According to PET-OMat-S (machine-learned potential), the orthorhombic SnF₂ (001) surface (16.5-Å-thick slab) has a surface energy of 0.09 J/m2.
According to PET-MAD-S 1.6 (machine-learned potential), the (001) surface of rock-salt TiN [Fm-3m] (6.3 Å film) has a surface energy of 1.32 J/m2.
At the PBEsol level, the m-Li₂ZrO₃ (010) surface (4.5-Å-thick slab) (remark: doubtful: it includes the strain energy of another functional's geometry) shows a surface energy of 2.83 J/m2.
According to PET-OMAD-S+D3(BJ) (machine-learned potential), the (11-20) surface of InGa2PAs2 [P3m1] (4.0 Å film) has a surface energy of 0.76 J/m2.